[r2SCAN+rVV10] H-Ge(110) surface with each top Ge atom singly terminated, etch step (*Ge)(*GeH)2GeH + NH3(g) → (*Ge)(*GeH)GeH(NH2) + *GeH2 (NH3 breaking the Ge-Ge chain bond), 1.36 nm² cell: r(Ge–N) (newly formed bond, product) = 1.85 angstrom, r(Ge–H) (newly formed bond, product) = 1.53 angstrom